Task: estimate the r2SCAN+rVV10 result for La8GeTe4S3 in R-3m.
Answer: Fermi-level density of states 0.47 per eV per atom